Calculated properties

Formula; Symmetry; System; Method; Remark; Result
sinoite (disilicon dinitride oxide); -; Ru(Si); DFT-HSE06; "less sure for a partly filled d or f shell; the host's gap may be too narrow"; "(+1/0) CTL above the VBM 1.46 eV; donor ionization energy (+1/0) 5.14 eV; acceptor ionization energy (0/-1) 3.58 eV; (0/-1) CTL below the CBM 3.01 eV"
θ-alumina; -; V(O), charge -1, spin 1/2, on the O site with 3 Al at a mean 1.79 Å, about Cs symmetry, nucleus: O with 4 Al at 1.79 to 2.07 Å, 2.07 Å from the atom with the most spin, mean of 2 alike; DFT-HSE06; -; PAW-sphere p spin population of the atom 0.015 electrons
hydroxyl-covered monoclinic HfO2(-111) with OH densities of 2.3 nm⁻² (terminal) and 2.3 nm⁻² (bridging); -; "surface Hf atom (bonded to 6 O, and to O of the adsorbate; 1.6 Å below the adsorbate-free surface's top heavy atom; one of 2 alike) beside the adsorbed product of the step O-H* + Si(nPr)(OMe)3 → O-Si(nPr)(OMe)2* + MeOH, adsorption density 0.76 nm⁻²"; r²SCAN+rVV10; the product may have lower forms; "shortest Hf–O bond 2.03 Å; distance from Hf to its farthest bonded O neighbor 2.22 Å; Hf–O(ads) bond length 2.19 Å"
the gas-phase dissociative ionization e⁻ + InMe2(OtBu) → InMe2⁺ + OtBu + 2 e⁻; -; -; ωB97M-V//ωB97X-D3(BJ); not checked against measurements; reaction threshold energy from thermochemistry at 0 K 9.30 eV
gas-phase dissociation Ni(iPr-amd)⁺ → Ni⁺ + iPr-amd; -; iPr-amd: N,N'-diisopropylacetamidinato; ωB97M-V//ωB97X-D3(BJ); not checked against measurements; dissociation energy (T = 0 K) 4.52 eV
low-density SiO2 glass; -; one H2 molecule, closest guest–host pair H···O at 2.58 Å, in one cell's bottleneck, bounded by a ring of 8 Si plus 8 O and centred 2.79 Å from the nearest atom of the glass without the guest; rev-vdW-DF2 on r²SCAN+rVV10 geometries; "not checked against measurements; the glass is a bond-switching model"; "percolation barrier for permeation through the glass, measured from the free gas -0.03 eV; diffusion barrier (highest point on the lowest-barrier path through the glass, relative to the lowest-energy site) 0.09 eV"
InGaZnO4; P2/m; Mg on Zn's site next to interstitial H, Ga and Zn ordered in rows, charge +1, atom: Zn with 5 O at 1.93 to 2.26 Å, 2.2 Å from the defect; HSE06 ΔSCF on r²SCAN geometries; such values missed their lab check, which had only other elements; Zn 2p XPS chemical shift relative to the defect-free host 0.71 eV
clean Co(0001); -; "C atom (in C6H15NSi; bonded to H, N and 2 C; one of 2 alike) of reacted SiH3(NiPr2) (split into C6H15NSi (on Co) and 2 × H (on Co)), adsorption density 1.19 nm⁻²"; PBEsol ΔSCF on r²SCAN+rVV10 geometries; "not checked against measurements; other products may be lower; the hole is probably overscreened in this small cell"; core-level C 1s binding-energy shift (relative to C bonded to H, N and 2 C in gaseous SiH3(NiPr2), after adding the adsorbate-free surface's work function) -0.39 eV